Computed values

formula & space group & theory & volume [Å³ per atom] \\
\hline
rubidium gold aluminum telluride RbAuAl$_2$Te$_4$ & #1 & r2SCAN & 37.9 \\